First-principles data

GGA-PBE run on AlSrGe(11-20) slab [P-6m2], 8.7 Å thick layer finished: mean distance to the nearest neighbour = 2.786 Å, distance between the film's outermost nuclei = 6.842 Å, shortest distance between two atoms = 2.475 Å